Relaxed structures from a DFT study of Tc on Ge's site in Ge (Fd-3m)

They can include metastable forms and reference structures, such as a clean host or a free molecule. Learned potentials proposed many of the starting structures, and made any amorphous part.

A periodic cell (Ge255Tc, net moment 1 μB), relaxed in HSE06:
256
Lattice="-11.372 11.372 11.372 11.372 -11.372 11.372 11.372 11.372 -11.372" pbc="T T T"
Ge 11.367 11.372 -8.534
Ge 7.106 7.105 -7.106
Ge 12.794 7.106 -7.107
Ge 9.949 9.945 -7.107
Ge 7.11 12.791 -7.111
Ge 8.529 5.685 -5.686
Ge 14.216 5.685 -5.685
Ge 5.686 8.529 -5.686
Ge 11.374 8.527 -5.685
Ge 8.531 11.371 -5.688
Ge 5.689 14.217 -5.689
Ge 7.107 4.264 -4.263
Ge 12.793 4.264 -4.264
Ge 4.264 7.108 -4.264
Ge 9.949 7.107 -4.264
Ge 7.107 9.951 -4.266
Ge 4.266 12.793 -4.266
Ge 8.528 2.842 -2.842
Ge 14.216 2.844 -2.842
Ge 2.843 2.86 -2.844
Ge 5.687 5.688 -2.843
Ge 11.372 5.686 -2.843
Ge 2.843 8.529 -2.843
Ge 8.53 8.53 -2.844
Ge 5.687 11.373 -2.844
Ge 2.844 14.216 -2.844
Ge 2.843 19.897 -2.843
Ge 7.105 1.422 -1.42
Ge 12.794 1.422 -1.422
Ge 1.407 1.454 -1.407
Ge 4.265 4.272 -1.418
Ge 9.949 4.264 -1.421
Ge 15.638 4.264 -1.42
Ge 1.422 7.107 -1.423
Ge 7.108 7.109 -1.422
Ge 12.793 7.107 -1.421
Ge 4.264 9.951 -1.422
Ge 9.951 9.951 -1.421
Ge 1.422 12.793 -1.422
Ge 7.108 12.794 -1.422
Ge 4.264 15.636 -1.421
Ge 1.42 18.479 -1.42
Ge 8.528 0 0
Ge 14.216 0 0
Ge 19.905 -0.001 0.004
Tc 0 2.843 0
Ge 5.682 2.843 0
Ge 11.372 2.843 0
Ge 17.061 2.843 0
Ge 2.838 5.686 0.004
Ge 8.528 5.686 0
Ge 14.216 5.686 0
Ge 0 8.527 0
Ge 5.686 8.531 -0.002
Ge 11.372 8.529 0
Ge 2.843 11.372 0
Ge 8.529 11.372 0
Ge 0 14.215 0
Ge 5.686 14.215 0
Ge 2.843 17.058 0
Ge 0 19.903 0
Ge 1.422 -1.421 1.423
Ge 7.108 -1.423 1.422
Ge 12.793 -1.421 1.421
Ge 4.265 1.414 1.418
Ge 9.949 1.422 1.422
Ge 15.638 1.422 1.42
Ge -1.408 1.454 1.407
Ge 1.407 4.232 1.407
Ge 7.105 4.264 1.42
Ge 12.794 4.264 1.422
Ge -1.422 7.107 1.423
Ge 4.264 7.112 1.423
Ge 9.95 7.107 1.421
Ge 1.42 9.951 1.42
Ge 7.108 9.951 1.422
Ge -1.423 12.793 1.422
Ge 4.264 12.794 1.421
Ge 1.422 15.637 1.422
Ge -1.421 18.479 1.42
Ge 2.843 -2.843 2.844
Ge 8.53 -2.845 2.844
Ge 14.215 -2.842 2.842
Ge 5.687 -0.002 2.843
Ge 11.372 0 2.843
Ge 17.06 -0.001 2.84
Ge 2.843 2.826 2.844
Ge 8.528 2.844 2.842
Ge 14.216 2.842 2.842
Ge -2.844 2.86 2.844
Ge 0.004 5.686 2.838
Ge 5.684 5.687 2.84
Ge 11.371 5.686 2.843
Ge -2.844 8.529 2.843
Ge 2.843 8.533 2.843
Ge 8.528 8.527 2.842
Ge 0 11.372 2.843
Ge 5.686 11.373 2.843
Ge -2.845 14.216 2.844
Ge 2.844 14.214 2.844
Ge 0 17.058 2.843
Ge -2.843 19.897 2.843
Ge 7.108 -4.265 4.266
Ge 12.794 -4.263 4.264
Ge 4.264 -1.422 4.265
Ge 9.949 -1.421 4.264
Ge 15.637 -1.421 4.264
Ge 1.417 1.413 4.265
Ge 7.107 1.422 4.263
Ge 12.793 1.422 4.264
Ge -1.418 4.272 4.265
Ge 4.261 4.267 4.262
Ge 9.95 4.264 4.264
Ge 15.636 4.264 4.263
Ge -4.265 7.108 4.265
Ge 1.422 7.112 4.264
Ge 7.106 7.107 4.264
Ge 12.794 7.107 4.264
Ge 9.95 9.949 4.264
Ge -1.423 9.951 4.265
Ge 4.265 9.952 4.266
Ge -4.267 12.793 4.267
Ge 1.421 12.794 4.265
Ge 7.108 12.793 4.265
Ge -1.421 15.636 4.265
Ge 4.266 15.637 4.267
Ge 8.532 -5.685 5.688
Ge 14.215 -5.684 5.685
Ge 5.686 -2.843 5.686
Ge 11.374 -2.841 5.685
Ge 2.843 -0.002 5.687
Ge 8.529 0.001 5.686
Ge 14.216 0.001 5.685
Ge 0 2.843 5.683
Ge 5.683 2.841 5.683
Ge 11.372 2.843 5.686
Ge -2.844 5.688 5.687
Ge 2.84 5.687 5.684
Ge 8.528 5.685 5.685
Ge 14.215 5.685 5.686
Ge -5.687 8.529 5.686
Ge -0.003 8.531 5.687
Ge 5.685 8.529 5.686
Ge 11.369 8.527 5.686
Ge -2.844 11.373 5.687
Ge 2.843 11.373 5.686
Ge 8.529 11.37 5.685
Ge -5.689 14.217 5.689
Ge 0 14.215 5.687
Ge 5.689 14.213 5.689
Ge 7.11 -7.105 7.111
Ge 12.789 -7.1 7.107
Ge 4.265 -4.265 7.108
Ge 9.949 -4.259 7.108
Ge 1.422 -1.423 7.108
Ge 7.106 -1.42 7.107
Ge 12.794 -1.421 7.107
Ge -1.42 1.422 7.106
Ge 4.263 1.422 7.107
Ge 9.951 1.422 7.107
Ge -4.264 4.264 7.107
Ge 1.42 4.264 7.106
Ge 7.105 4.265 7.106
Ge 12.793 4.264 7.107
Ge -7.107 7.106 7.107
Ge -1.422 7.109 7.108
Ge 4.264 7.107 7.106
Ge 9.949 7.107 7.107
Ge 12.794 9.945 7.108
Ge -4.266 9.951 7.108
Ge 1.422 9.951 7.108
Ge 7.107 9.95 7.108
Ge -7.111 12.791 7.111
Ge -1.422 12.794 7.108
Ge 4.264 12.793 7.109
Ge 9.954 12.786 7.107
Ge 5.688 -5.685 8.532
Ge 11.367 -5.686 8.534
Ge 2.843 -2.845 8.53
Ge 8.529 -2.839 8.529
Ge 0 0 8.528
Ge 5.685 0.001 8.529
Ge 11.372 0 8.529
Ge -2.843 2.842 8.528
Ge 2.842 2.844 8.528
Ge 8.527 2.842 8.528
Ge -5.686 5.685 8.529
Ge -0.001 5.686 8.528
Ge 5.685 5.685 8.528
Ge 11.371 5.686 8.529
Ge -2.844 8.53 8.53
Ge 2.842 8.527 8.528
Ge 8.528 8.529 8.529
Ge -5.688 11.371 8.532
Ge -0.001 11.372 8.529
Ge 5.684 11.37 8.529
Ge 8.528 14.198 8.528
Ge 7.107 -4.26 9.949
Ge 4.264 -1.421 9.95
Ge 1.421 1.422 9.949
Ge -1.422 4.264 9.949
Ge 9.949 4.265 9.95
Ge -4.264 7.107 9.95
Ge 7.107 7.107 9.95
Ge -7.108 9.946 9.949
Ge 9.949 9.951 9.95
Ge 9.964 -7.14 9.965
Ge 9.951 -1.421 9.952
Ge 7.107 1.422 9.951
Ge 4.264 4.264 9.95
Ge 1.42 7.107 9.95
Ge 4.263 9.949 9.95
Ge -1.422 9.951 9.951
Ge 7.107 12.786 9.954
Ge 8.533 -5.686 11.368
Ge 5.685 -2.841 11.374
Ge 2.842 0 11.373
Ge 8.529 0 11.372
Ge 0 2.843 11.372
Ge 5.685 2.843 11.372
Ge -2.843 5.686 11.373
Ge 2.842 5.686 11.372
Ge 8.529 5.686 11.372
Ge -5.686 8.527 11.374
Ge 0 8.529 11.372
Ge 5.685 8.527 11.37
Ge -8.534 11.371 11.369
Ge 7.107 -7.1 12.79
Ge 4.263 -4.263 12.794
Ge 1.42 -1.421 12.794
Ge 7.107 -1.421 12.795
Ge -1.422 1.422 12.795
Ge 4.264 1.422 12.794
Ge -4.264 4.264 12.794
Ge 1.421 4.264 12.795
Ge 7.107 4.264 12.793
Ge -7.108 7.107 12.795
Ge -1.421 7.107 12.794
Ge 4.264 7.107 12.794
Ge 7.107 9.945 12.795
Ge 5.684 -5.684 14.215
Ge 2.842 -2.842 14.216
Ge -0.001 0 14.216
Ge 5.685 0.001 14.216
Ge -2.843 2.844 14.216
Ge 2.842 2.842 14.216
Ge -5.685 5.685 14.216
Ge 0 5.686 14.216
Ge 5.685 5.685 14.215
Ge 4.264 -1.421 15.638
Ge 1.42 1.422 15.638
Ge -1.42 4.264 15.638
Ge 4.263 4.264 15.637
Ge 2.84 -0.001 17.06
Ge 0 2.843 17.062
Ge 0.004 0 19.906

A periodic cell (Ge255Tc, charge -1), relaxed in HSE06:
256
Lattice="-11.372 11.372 11.372 11.372 -11.372 11.372 11.372 11.372 -11.372" pbc="T T T"
Ge 8.529 8.533 -8.53
Ge 7.108 7.11 -7.109
Ge 12.795 7.109 -7.108
Ge 9.955 9.952 -7.108
Ge 7.108 12.799 -7.108
Ge 8.528 5.687 -5.686
Ge 14.214 5.687 -5.686
Ge 5.685 8.529 -5.685
Ge 11.372 8.529 -5.686
Ge 8.529 11.373 -5.69
Ge 5.685 14.214 -5.685
Ge 7.106 4.266 -4.265
Ge 12.794 4.264 -4.264
Ge 4.264 7.107 -4.264
Ge 9.951 7.108 -4.264
Ge 7.108 9.952 -4.266
Ge 4.263 12.794 -4.263
Ge 8.526 2.843 -2.842
Ge 14.218 2.844 -2.842
Ge 5.682 5.684 -2.84
Ge 11.371 5.686 -2.842
Ge 2.84 8.525 -2.84
Ge 8.528 8.53 -2.843
Ge 5.685 11.371 -2.843
Ge 2.841 14.215 -2.841
Ge 7.102 1.423 -1.42
Ge 12.795 1.422 -1.42
Ge 1.379 1.463 -1.381
Ge 4.255 4.266 -1.424
Ge 9.948 4.265 -1.421
Ge 15.642 4.263 -1.419
Ge 1.424 7.098 -1.423
Ge 7.106 7.108 -1.423
Ge 12.794 7.107 -1.421
Ge 4.264 9.949 -1.422
Ge 9.951 9.952 -1.423
Ge 1.42 12.791 -1.42
Ge 7.108 12.794 -1.423
Ge 4.263 15.637 -1.421
Ge 1.419 18.485 -1.42
Ge 8.526 0.001 0
Ge 14.218 0.001 0.002
Ge 19.909 0.008 0.01
Tc 0.001 2.843 0
Ge 5.675 2.843 -0.001
Ge 11.372 2.843 0
Ge 17.069 2.844 0.001
Ge 2.836 5.678 0.011
Ge 8.526 5.685 0.001
Ge 14.217 5.686 -0.001
Ge 0 8.518 0.001
Ge 5.687 8.53 0.001
Ge 11.371 8.529 0
Ge 2.841 11.369 0.001
Ge 8.529 11.373 0
Ge -0.001 14.215 0
Ge 5.685 14.215 0
Ge 2.842 17.061 -0.001
Ge 0 19.912 -0.001
Ge 1.424 -1.412 1.423
Ge 7.106 -1.422 1.423
Ge 12.795 -1.421 1.421
Ge 4.255 1.419 1.423
Ge 9.949 1.422 1.421
Ge 15.642 1.424 1.42
Ge -1.379 1.463 1.379
Ge 1.379 4.223 1.38
Ge 7.102 4.262 1.419
Ge 12.795 4.264 1.421
Ge -1.424 7.098 1.425
Ge 4.264 7.107 1.418
Ge 9.949 7.107 1.421
Ge 1.419 9.945 1.42
Ge 7.108 9.951 1.422
Ge -1.422 12.792 1.421
Ge 4.263 12.792 1.421
Ge 1.42 15.638 1.421
Ge -1.419 18.486 1.419
Ge 2.84 -2.839 2.84
Ge 8.528 -2.844 2.844
Ge 14.214 -2.843 2.845
Ge -0.01 0.008 2.835
Ge 5.682 0.002 2.84
Ge 11.372 0 2.843
Ge 17.061 0 2.844
Ge -2.835 2.833 2.835
Ge 8.526 2.843 2.842
Ge 14.218 2.842 2.843
Ge 2.836 2.854 2.835
Ge 0.011 5.679 2.836
Ge 5.683 5.686 2.843
Ge 11.371 5.684 2.842
Ge -2.84 8.526 2.841
Ge 2.843 8.526 2.844
Ge 8.529 8.528 2.844
Ge 0 11.37 2.843
Ge 5.685 11.372 2.844
Ge -2.843 14.216 2.842
Ge 2.841 14.215 2.842
Ge -0.001 17.061 2.842
Ge 7.108 -4.266 4.267
Ge 12.794 -4.265 4.267
Ge 4.264 -1.421 4.263
Ge 9.95 -1.421 4.264
Ge 15.638 -1.42 4.264
Ge 1.424 1.42 4.255
Ge 7.106 1.42 4.264
Ge 12.794 1.422 4.264
Ge -1.424 4.267 4.256
Ge 4.264 4.26 4.264
Ge 9.949 4.263 4.264
Ge 15.638 4.266 4.265
Ge -4.264 7.107 4.264
Ge 1.417 7.108 4.265
Ge 7.105 7.106 4.264
Ge 12.793 7.106 4.263
Ge -1.423 9.949 4.265
Ge 4.263 9.95 4.265
Ge 9.949 9.95 4.266
Ge -4.264 12.794 4.263
Ge 1.42 12.793 4.265
Ge 7.107 12.792 4.266
Ge -1.421 15.638 4.264
Ge 4.263 15.636 4.264
Ge 8.529 -5.687 5.69
Ge 14.212 -5.689 5.69
Ge 5.685 -2.842 5.685
Ge 11.371 -2.843 5.686
Ge 2.841 0.003 5.682
Ge 8.528 0 5.687
Ge 14.214 -0.001 5.687
Ge 0 2.844 5.675
Ge 5.687 2.843 5.686
Ge 11.372 2.842 5.686
Ge -2.84 5.684 5.683
Ge 2.843 5.686 5.683
Ge 8.529 5.686 5.686
Ge 14.215 5.686 5.686
Ge -5.685 8.528 5.685
Ge 0.001 8.531 5.688
Ge 5.687 8.53 5.687
Ge 11.372 8.527 5.684
Ge -2.843 11.372 5.686
Ge 2.843 11.373 5.687
Ge 8.531 11.374 5.69
Ge -5.685 14.215 5.685
Ge -0.001 14.216 5.686
Ge 5.685 14.216 5.685
Ge 12.796 -7.106 7.117
Ge 4.266 -4.265 7.108
Ge 9.954 -4.266 7.109
Ge 1.422 -1.421 7.106
Ge 7.108 -1.424 7.109
Ge 12.794 -1.424 7.108
Ge -1.419 1.425 7.102
Ge 4.264 1.421 7.106
Ge 9.951 1.42 7.109
Ge -4.265 4.266 7.106
Ge 1.419 4.263 7.102
Ge 7.108 4.264 7.108
Ge 12.792 4.265 7.108
Ge -7.108 7.109 7.108
Ge -1.423 7.108 7.106
Ge 4.263 7.107 7.107
Ge 9.949 7.108 7.107
Ge 12.789 9.95 7.107
Ge -4.266 9.951 7.109
Ge 1.421 9.952 7.11
Ge 7.108 9.951 7.109
Ge -7.108 12.798 7.107
Ge -1.423 12.795 7.109
Ge 4.266 12.793 7.109
Ge 9.948 12.791 7.117
Ge 7.108 15.632 7.109
Ge 8.537 -8.519 8.537
Ge 5.689 -5.686 8.529
Ge 11.362 -5.694 8.537
Ge 2.842 -2.843 8.528
Ge 8.529 -2.847 8.53
Ge -0.001 0.001 8.526
Ge 5.686 0 8.528
Ge 11.371 -0.004 8.531
Ge -2.843 2.843 8.526
Ge 2.842 2.844 8.526
Ge 8.53 2.843 8.53
Ge -5.686 5.685 8.529
Ge 0.001 5.686 8.527
Ge 5.686 5.686 8.529
Ge 11.372 5.688 8.529
Ge -8.529 8.532 8.528
Ge -2.843 8.529 8.529
Ge 2.844 8.53 8.53
Ge 8.531 8.532 8.531
Ge -5.689 11.372 8.529
Ge 0 11.374 8.531
Ge 5.69 11.375 8.532
Ge -8.536 14.204 8.536
Ge 1.42 1.422 9.949
Ge -1.421 4.264 9.948
Ge 4.263 4.264 9.95
Ge 7.107 7.109 9.949
Ge 9.948 9.96 9.948
Ge 7.116 12.792 9.949
Ge 9.993 -7.149 9.994
Ge 7.107 -4.265 9.956
Ge 4.263 -1.42 9.95
Ge 9.952 -1.428 9.954
Ge 7.108 1.421 9.952
Ge 9.95 4.266 9.951
Ge -4.264 7.106 9.951
Ge 1.421 7.107 9.95
Ge -7.108 9.95 9.954
Ge -1.422 9.951 9.952
Ge 4.266 9.951 9.95
Ge 8.536 -5.693 11.362
Ge 5.684 -2.841 11.371
Ge 2.841 0.002 11.372
Ge 8.529 -0.003 11.372
Ge -0.001 2.843 11.372
Ge 5.685 2.843 11.372
Ge -2.842 5.685 11.372
Ge 2.841 5.685 11.373
Ge 8.529 5.689 11.373
Ge -5.685 8.528 11.371
Ge 0 8.529 11.373
Ge 5.685 8.528 11.373
Ge -8.536 11.379 11.361
Ge 7.117 -7.105 12.796
Ge 4.266 -4.264 12.794
Ge 1.42 -1.421 12.794
Ge 7.107 -1.423 12.795
Ge -1.422 1.422 12.795
Ge 4.263 1.423 12.795
Ge -4.264 4.263 12.794
Ge 1.42 4.264 12.796
Ge 7.108 4.266 12.793
Ge -7.108 7.109 12.795
Ge -1.421 7.106 12.795
Ge 4.263 7.107 12.794
Ge 7.108 9.951 12.789
Ge 5.689 -5.688 14.213
Ge 2.843 -2.843 14.214
Ge 0 0.001 14.218
Ge 5.685 0 14.214
Ge -2.843 2.843 14.218
Ge 2.841 2.842 14.218
Ge -5.686 5.686 14.215
Ge -0.002 5.685 14.219
Ge 5.686 5.686 14.216
Ge 4.263 -1.421 15.637
Ge 1.419 1.423 15.642
Ge -1.42 4.262 15.643
Ge 4.264 4.266 15.638
Ge 2.843 0 17.061
Ge 0 2.842 17.069
Ge 0.011 0.007 19.908

A periodic cell (Ge255Tc, net moment 1 μB), relaxed in r2SCAN:
256
Lattice="-11.3521 11.3521 11.3521 11.3521 -11.3521 11.3521 11.3521 11.3521 -11.3521" pbc="T T T"
Ge 11.345 11.351 -8.518
Ge 7.093 7.092 -7.093
Ge 12.771 7.094 -7.095
Ge 9.931 9.926 -7.094
Ge 7.097 12.768 -7.097
Ge 8.514 5.675 -5.675
Ge 14.19 5.675 -5.675
Ge 5.675 8.514 -5.676
Ge 11.354 8.511 -5.674
Ge 8.516 11.351 -5.677
Ge 5.678 14.192 -5.678
Ge 7.094 4.257 -4.255
Ge 12.771 4.257 -4.256
Ge 4.256 7.095 -4.257
Ge 9.932 7.094 -4.256
Ge 7.094 9.933 -4.257
Ge 4.258 12.771 -4.258
Ge 8.512 2.837 -2.837
Ge 14.191 2.839 -2.837
Ge 2.839 2.853 -2.839
Ge 5.676 5.677 -2.838
Ge 11.352 5.675 -2.837
Ge 2.838 8.514 -2.838
Ge 8.514 8.515 -2.838
Ge 5.677 11.353 -2.838
Ge 2.838 14.191 -2.839
Ge 2.838 19.862 -2.838
Ge 7.092 1.419 -1.417
Ge 12.772 1.419 -1.419
Ge 1.401 1.454 -1.402
Ge 4.256 4.265 -1.415
Ge 9.931 4.257 -1.419
Ge 15.611 4.257 -1.417
Ge 1.419 7.095 -1.42
Ge 7.095 7.097 -1.419
Ge 12.771 7.094 -1.418
Ge 4.257 9.934 -1.42
Ge 9.933 9.934 -1.419
Ge 1.419 12.771 -1.42
Ge 7.095 12.772 -1.419
Ge 4.257 15.609 -1.418
Ge 1.417 18.447 -1.418
Ge 8.512 0 0
Ge 14.191 0 0
Ge 19.87 -0.001 0.006
Tc -0.001 2.838 0
Ge 5.671 2.838 0
Ge 11.351 2.838 0
Ge 17.032 2.838 0
Ge 2.833 5.677 0.006
Ge 8.512 5.676 0
Ge 14.191 5.676 0
Ge -0.001 8.512 0
Ge 5.677 8.517 -0.002
Ge 11.351 8.514 0
Ge 2.837 11.352 0
Ge 8.514 11.353 0
Ge -0.001 14.19 0
Ge 5.676 14.19 0
Ge 2.837 17.028 0
Ge -0.001 19.868 0
Ge 1.419 -1.418 1.42
Ge 7.095 -1.421 1.419
Ge 12.771 -1.418 1.418
Ge 4.256 1.411 1.416
Ge 9.931 1.419 1.419
Ge 15.611 1.419 1.418
Ge -1.403 1.454 1.402
Ge 1.401 4.222 1.402
Ge 7.092 4.257 1.418
Ge 12.772 4.257 1.419
Ge -1.42 7.095 1.42
Ge 4.257 7.102 1.421
Ge 9.932 7.094 1.418
Ge 1.417 9.933 1.418
Ge 7.095 9.935 1.42
Ge -1.42 12.771 1.42
Ge 4.257 12.771 1.419
Ge 1.419 15.609 1.42
Ge -1.418 18.447 1.418
Ge 2.838 -2.838 2.839
Ge 8.514 -2.839 2.839
Ge 14.19 -2.837 2.837
Ge 5.676 -0.001 2.838
Ge 11.352 0.001 2.838
Ge 17.029 -0.002 2.836
Ge 2.839 2.823 2.84
Ge 8.512 2.839 2.837
Ge 14.191 2.837 2.837
Ge -2.84 2.853 2.84
Ge 0.006 5.677 2.834
Ge 5.674 5.678 2.836
Ge 11.351 5.675 2.837
Ge -2.839 8.514 2.839
Ge 2.838 8.518 2.839
Ge 8.513 8.513 2.837
Ge -0.001 11.352 2.838
Ge 5.676 11.353 2.838
Ge -2.84 14.191 2.839
Ge 2.838 14.189 2.839
Ge -0.001 17.028 2.838
Ge -2.839 19.862 2.839
Ge 7.094 -4.257 4.258
Ge 12.771 -4.255 4.257
Ge 4.256 -1.419 4.257
Ge 9.932 -1.417 4.256
Ge 15.609 -1.419 4.257
Ge 1.415 1.411 4.257
Ge 7.094 1.419 4.256
Ge 12.771 1.419 4.257
Ge -1.416 4.265 4.257
Ge 4.254 4.26 4.255
Ge 9.932 4.257 4.257
Ge 15.609 4.257 4.256
Ge -4.257 7.095 4.257
Ge 1.42 7.102 4.258
Ge 7.094 7.095 4.257
Ge 12.771 7.093 4.256
Ge -1.421 9.934 4.257
Ge 4.258 9.936 4.259
Ge 9.932 9.931 4.257
Ge -4.259 12.771 4.259
Ge 1.418 12.771 4.257
Ge 7.096 12.771 4.257
Ge -1.419 15.609 4.258
Ge 4.258 15.61 4.259
Ge 8.516 -5.675 5.678
Ge 14.189 -5.675 5.675
Ge 5.675 -2.838 5.676
Ge 11.354 -2.835 5.675
Ge 2.837 -0.001 5.677
Ge 8.514 0.001 5.676
Ge 14.19 0.001 5.675
Ge -0.001 2.838 5.672
Ge 5.673 2.836 5.674
Ge 11.351 2.838 5.676
Ge -2.839 5.678 5.677
Ge 2.835 5.678 5.675
Ge 8.513 5.675 5.675
Ge 14.189 5.675 5.676
Ge -5.677 8.514 5.676
Ge -0.003 8.517 5.678
Ge 5.676 8.514 5.676
Ge 11.349 8.511 5.675
Ge -2.839 11.353 5.678
Ge 2.837 11.354 5.677
Ge 8.514 11.351 5.675
Ge -5.679 14.192 5.679
Ge -0.001 14.19 5.677
Ge 5.678 14.188 5.679
Ge 7.097 -7.092 7.098
Ge 12.767 -7.087 7.096
Ge 4.257 -4.257 7.095
Ge 9.931 -4.25 7.094
Ge 1.419 -1.421 7.096
Ge 7.093 -1.416 7.094
Ge 12.771 -1.418 7.095
Ge -1.418 1.419 7.093
Ge 4.255 1.419 7.095
Ge 9.933 1.419 7.095
Ge -4.256 4.257 7.095
Ge 1.417 4.257 7.093
Ge 7.093 4.257 7.094
Ge 12.77 4.257 7.095
Ge -7.094 7.092 7.094
Ge -1.42 7.097 7.096
Ge 4.256 7.095 7.095
Ge 9.932 7.094 7.095
Ge -4.258 9.933 7.095
Ge 1.419 9.935 7.096
Ge 7.095 9.933 7.096
Ge 12.772 9.926 7.094
Ge -7.098 12.768 7.098
Ge -1.42 12.772 7.096
Ge 4.257 12.771 7.097
Ge 9.936 12.763 7.096
Ge 5.677 -5.675 8.517
Ge 11.345 -5.675 8.518
Ge 2.838 -2.839 8.515
Ge 8.513 -2.834 8.514
Ge 0 0 8.513
Ge 5.675 0.001 8.514
Ge 11.352 0 8.514
Ge -2.838 2.837 8.513
Ge 2.836 2.839 8.513
Ge 8.512 2.837 8.513
Ge -5.676 5.675 8.514
Ge -0.001 5.676 8.513
Ge 5.674 5.675 8.514
Ge 11.351 5.676 8.514
Ge -2.839 8.515 8.515
Ge 2.836 8.513 8.514
Ge 8.513 8.514 8.514
Ge -5.678 11.351 8.517
Ge -0.001 11.353 8.515
Ge 5.674 11.351 8.514
Ge 8.512 14.175 8.513
Ge 7.094 -4.25 9.932
Ge 4.255 -1.417 9.932
Ge 9.934 -1.419 9.935
Ge 1.418 1.419 9.932
Ge 7.094 1.419 9.934
Ge -1.42 4.257 9.932
Ge 4.256 4.257 9.933
Ge 9.932 4.257 9.933
Ge -4.257 7.093 9.932
Ge 1.417 7.094 9.933
Ge 7.094 7.094 9.933
Ge -7.095 9.927 9.932
Ge -1.42 9.934 9.934
Ge 4.256 9.931 9.933
Ge 9.932 9.934 9.932
Ge 7.095 12.763 9.937
Ge 9.949 -7.13 9.95
Ge 8.518 -5.675 11.346
Ge -8.519 11.351 11.346
Ge 5.674 -2.835 11.354
Ge 2.837 0.001 11.353
Ge 8.513 0 11.352
Ge -0.001 2.838 11.352
Ge 5.675 2.838 11.352
Ge -2.838 5.675 11.353
Ge 2.837 5.675 11.352
Ge 8.513 5.676 11.352
Ge -5.675 8.511 11.354
Ge -0.001 8.514 11.352
Ge 5.674 8.511 11.35
Ge 7.095 -7.087 12.768
Ge 4.256 -4.255 12.772
Ge 1.417 -1.418 12.771
Ge 7.094 -1.418 12.772
Ge -1.42 1.419 12.773
Ge 4.256 1.419 12.771
Ge -4.257 4.257 12.771
Ge 1.418 4.257 12.773
Ge 7.094 4.257 12.771
Ge -7.096 7.094 12.772
Ge -1.419 7.094 12.771
Ge 4.255 7.094 12.772
Ge 7.094 9.926 12.773
Ge 5.674 -5.675 14.19
Ge 2.836 -2.837 14.191
Ge -0.001 0 14.191
Ge 5.674 0.001 14.191
Ge -2.838 2.839 14.192
Ge 2.836 2.837 14.192
Ge -5.676 5.675 14.191
Ge 0 5.676 14.192
Ge 5.675 5.675 14.19
Ge 4.256 -1.419 15.61
Ge 1.417 1.419 15.612
Ge -1.418 4.257 15.612
Ge 4.255 4.257 15.61
Ge 2.835 -0.002 17.03
Ge -0.001 2.838 17.033
Ge 0.006 -0.001 19.871
